DFT results

We ran DFT-HSE06 on Al$_{2}$GeSe$_{4}$ in P$\bar{3}$m1 and found that its calculated direct band gap is 2.25 eV and its bandgap calculated with spin–orbit coupling (SOC) is 1.70 eV.
When Sc$_{3}$Co$_{2}$Si$_{3}$ in Cmcm is calculated with DFT-r2SCAN, the calculated band-gap energy is 0.0 eV.
When PrWN3 in R3c is calculated with DFT-r2SCAN, the volume is 13 Å³/atom.
We ran DFT-r2SCAN on Pb$_{2}$HfO$_{6}$ in Pbcn and found that its volume is 13 Å³/atom.
We ran r2SCAN+rVV10 on CuCo$_{4}$Pd$_{2}$Te$_{12}$ in Cm and found that its magnetic moment is 0.0 Bohr magnetons per atom.
When AgMg3GaTe5 in P21 is calculated with r2SCAN+rVV10, the formation enthalpy is -0.7 eV atom⁻¹.
We ran r2SCAN+rVV10 on SrSn$_{2}$O$_{3}$ in Pcca and found that its volume is 23 Å³/atom.
When PbGaF7 in P21/c is calculated with r2SCAN+rVV10, the G-modulus is 47 GPa and the Young's modulus is 114 GPa.
We ran DFT-r2SCAN on Sc$_{5}$Pd$_{4}$Pt$_{5}$ZnSn$_{4}$ in I$\bar{4}$ and found that its average energy of a set of vacancies is 0.82 eV.
We ran r2SCAN+rVV10 on RbGe$_{4}$BSe$_{10}$ in I$\bar{4}$ and found that its ρ is 3.57 g/cm3 and its cohesive energy is 3.54 eV atom⁻¹.
When ScNbFeAl$_{3}$ in Cm is calculated with DFT-r2SCAN, the ρ is 4.75 g/cm3, the ΔE vs. competing phases is 25 meV/atom, the cohesive energy is 4.73 eV atom⁻¹ and the DOS at the Fermi level is 0.47 per eV per atom.
When Al$_{4}$Ge$_{3}$O$_{12}$ in P2$_{1}$2$_{1}$2 is calculated with DFT-r2SCAN, the formation enthalpy is -2.6 eV atom⁻¹.
We ran DFT-r2SCAN on InRe$_{3}$N$_{6}$ in R32 and found that its volume is 12 Å³/atom.
When YScCu$_{5}$Be$_{2}$Al$_{3}$ in C2 is calculated with DFT-r2SCAN, the magnetic moment is 0.0 Bohr magnetons per atom.
When wurtzite-derived Mg$_{2}$PN$_{3}$ is calculated with DFT-r2SCAN, the formation enthalpy is -1.1 eV atom⁻¹.
When Sr$_{3}$SiO$_{4}$S in Pnma is calculated with DFT-r2SCAN, the ρ is 3.83 g/cm3 and the cohesive energy is 5.66 eV atom⁻¹.
When Rb$_{4}$P$_{2}$S$_{6}$ in P2$_{1}$/c is calculated with r2SCAN+rVV10, the G-modulus is 9 GPa and the Young's modulus is 24 GPa.
When the (112) surface of K$_{3}$W$_{2}$Si$_{2}$N$_{8}$ in P$\bar{4}$ is calculated with DFT-r2SCAN, the surface energy is 1.1 J m⁻².
When LaNb3O6 in P-62m is calculated with DFT-r2SCAN, the G-modulus is 90 GPa and the Young's modulus is 228 GPa.
When ScRhTe in P6$_{3}$mc is calculated with DFT-HSE06, the calculated direct band gap is 0.54 eV and the bandgap calculated with spin–orbit coupling (SOC) is 0.44 eV.
We ran DFT-HSE06 on KAg$_{2}$SbO$_{4}$ in P4$_{1}$22 and found that its calculated direct band gap is 2.20 eV.
We ran DFT-PBEsol on CaRhGe$_{3}$ in Pm$\bar{3}$n and found that its G-modulus is 41 GPa and its Young's modulus is 109 GPa.
When CuZn$_{2}$AlSe$_{4}$ in I$\bar{4}$2m is calculated with DFT-HSE06, the calculated direct band gap is 2.30 eV and the bandgap calculated with spin–orbit coupling (SOC) is 2.23 eV.
We ran DFT-r2SCAN on MoO$_{3}$ in P6$_{3}$/m and found that its bulk modulus B$_{0}$ is 41 GPa.